{"compound": "transition state in the aqueous oxidation of the Ge-H bond of GeH(SiH3)(OH)-H (a cluster model of SiGe) by peracetic acid", "system": "3 further explicit waters, etchant at 1 mol/L, one-step oxidation; at this point: Ge-O forms, H-O forms, Ge-H breaks and O-O breaks", "method": "ωB97M-V/SMD//B3LYP-D4", "remark": "probably too high, as this functional overestimates saddles with a long O-O bond", "Ge-H Wiberg bond order (bond to the leaving group)": 0.65, "intrinsic atomic orbital charge on the central Ge [e]": 0.70, "intrinsic atomic orbital charge on the leaving H [e]": -0.01, "Ge-O Wiberg bond order (forming bond)": 0.10}
{"compound": "the transition state in the aqueous cleavage of the Ge-H bond of GeH2(SiH3)-H (a cluster model of SiGe) by water", "system": "3 further explicit waters, in pure water, direct path with no adduct; at this point: Ge-O forms, Ge-H breaks and 4 H transfers", "method": "ωB97M-V/SMD//B3LYP-D4", "Ge-H Wiberg bond order (bond to the leaving group)": 0.53, "intrinsic atomic orbital charge on the central Ge [e]": 0.42, "intrinsic atomic orbital charge on the leaving H [e]": -0.30, "Ge-O Wiberg bond order (forming bond)": 0.37}
{"compound": "transition state in the aqueous cleavage of the Ge-H bond of GeH(GeH3)2-H (a cluster model of germanium) by water", "system": "1 further explicit water, in pure water, direct path with no adduct; at this point: Ge-O forms, Ge-H breaks and H transfer", "method": "ωB97M-V/SMD//B3LYP-D4", "Ge-H Wiberg bond order (bond to the leaving group)": 0.28, "intrinsic atomic orbital charge on the central Ge [e]": 0.43, "intrinsic atomic orbital charge on the leaving H [e]": -0.51, "Ge-O Wiberg bond order (forming bond)": 0.47}
{"compound": "the intermediate in the aqueous oxidation of the Ge-H bond of Ge(GeH3)2F-H (a cluster model of germanium) by peracetic acid", "system": "3 further explicit waters, etchant at 1 mol/L, multistep oxidation; at this point: adduct", "method": "ωB97M-V/SMD//B3LYP-D4", "Ge-H Wiberg bond order (bond to the leaving group)": 0.94, "intrinsic atomic orbital charge on the central Ge [e]": 0.58, "intrinsic atomic orbital charge on the leaving H [e]": -0.08, "Ge-O Wiberg bond order (new bond)": 0.17}
{"compound": "the first transition state in the aqueous cleavage of the Ge-H bond of Ge(OH)3-H by HF", "system": "3 further explicit waters, etchant at 1 mol/L, associative path; at this point: Ge-F forms and 2 H transfers", "method": "ωB97M-V/SMD//B3LYP-D4", "Ge-H Wiberg bond order (bond to the leaving group)": 0.88, "intrinsic atomic orbital charge on the central Ge [e]": 1.48, "intrinsic atomic orbital charge on the leaving H [e]": -0.10, "Ge-F Wiberg bond order (forming bond)": 0.21}
{"compound": "intermediate in the aqueous cleavage of the Ge-H bond of Ge(SiH3)2F-H (a cluster model of SiGe) by water", "system": "3 further explicit waters, in pure water, associative path; at this point: adduct", "method": "ωB97M-V/SMD//B3LYP-D4", "Ge-H Wiberg bond order (bond to the leaving group)": 0.94, "intrinsic atomic orbital charge on the central Ge [e]": 0.50, "intrinsic atomic orbital charge on the leaving H [e]": -0.08, "Ge-O Wiberg bond order (new bond)": 0.16}
{"compound": "intermediate in the aqueous oxidation of the Ge-H bond of Ge(SiH3)F2-H (a cluster model of SiGe) by peracetic acid", "system": "3 further explicit waters, etchant at 1 mol/L, multistep oxidation; at this point: adduct", "method": "ωB97M-V/SMD//B3LYP-D4", "Ge-H Wiberg bond order (bond to the leaving group)": 0.90, "intrinsic atomic orbital charge on the central Ge [e]": 1.09, "intrinsic atomic orbital charge on the leaving H [e]": -0.10, "Ge-O Wiberg bond order (new bond)": 0.37}
{"compound": "transition state in the aqueous cleavage of the Ge-H bond of GeH2(SiH3)-H (a cluster model of SiGe) by HF", "system": "3 further explicit waters, etchant at 1 mol/L, direct path with no adduct; at this point: Ge-F forms, Ge-H breaks and 4 H transfers", "method": "ωB97M-V/SMD//B3LYP-D4", "Ge-H Wiberg bond order (bond to the leaving group)": 0.46, "intrinsic atomic orbital charge on the central Ge [e]": 0.48, "intrinsic atomic orbital charge on the leaving H [e]": -0.23, "Ge-F Wiberg bond order (forming bond)": 0.29}
{"compound": "first transition state in the aqueous cleavage of the Ge-H bond of GeH(SiH3)F-H (a cluster model of SiGe) by F⁻", "system": "3 further explicit waters, etchant at 1 mol/L, associative path; at this point: Ge-O forms and 2 H transfers", "method": "ωB97M-V/SMD//B3LYP-D4", "Ge-H Wiberg bond order (bond to the leaving group)": 0.93, "intrinsic atomic orbital charge on the central Ge [e]": 0.69, "intrinsic atomic orbital charge on the leaving H [e]": -0.12, "Ge-O Wiberg bond order (forming bond)": 0.38}
{"compound": "transition state in the aqueous oxidation of the Ge-H bond of GeH(GeH3)2-H (a cluster model of germanium) by peracetic acid", "system": "3 further explicit waters, etchant at 1 mol/L, one-step oxidation; at this point: Ge-O forms, H-O forms, Ge-H breaks, O-O breaks and 2 H transfers", "method": "ωB97M-V/SMD//B3LYP-D4", "remark": "probably too high, as this functional overestimates saddles with a long O-O bond", "Ge-H Wiberg bond order (bond to the leaving group)": 0.68, "intrinsic atomic orbital charge on the central Ge [e]": 0.20, "intrinsic atomic orbital charge on the leaving H [e]": 0.01, "Ge-O Wiberg bond order (forming bond)": 0.11}
{"compound": "intermediate in the aqueous oxidation of the Ge-H bond of Ge(SiH3)2F-H (a cluster model of SiGe) by peracetic acid", "system": "3 further explicit waters, etchant at 1 mol/L, multistep oxidation; at this point: adduct", "method": "ωB97M-V/SMD//B3LYP-D4", "Ge-H Wiberg bond order (bond to the leaving group)": 0.94, "intrinsic atomic orbital charge on the central Ge [e]": 0.50, "intrinsic atomic orbital charge on the leaving H [e]": -0.08, "Ge-O Wiberg bond order (new bond)": 0.20}
{"compound": "the first transition state in the aqueous oxidation of the Ge-H bond of GeH(GeH3)F-H (a cluster model of germanium) by H2O2", "system": "3 further explicit waters, etchant at 1 mol/L, multistep oxidation; at this point: Ge-O forms and 2 H transfers", "method": "ωB97M-V/SMD//B3LYP-D4", "Ge-H Wiberg bond order (bond to the leaving group)": 0.94, "intrinsic atomic orbital charge on the central Ge [e]": 0.70, "intrinsic atomic orbital charge on the leaving H [e]": -0.10, "Ge-O Wiberg bond order (forming bond)": 0.42}